Calculated properties

fluorinated m-HfO2(001) with 7.6 bridging F/nm², surface Hf atom (bonded to 4 O and 2 F, and to Cl of the adsorbate; 0.9 Å below the adsorbate-free surface's top heavy atom) beside reacted SiCl4 (split into Cl3Si (on Hf and O) and Cl (on Hf)), coverage 0.95 per nm²
functional: r2SCAN ΔSCF on r2SCAN+rVV10 geometries
remark: its lab check passed, but had no case like this; one of several forms of this termination; the surface is metastable, as it has a lower form; its calibration, in a metal, may not carry over; other products may be lower; less sure for a transition metal in a compound
Hf 4f7/2 binding energy (referenced to the vacuum level of the adsorbate-free surface, calibrated to one measured line): 23.18 eV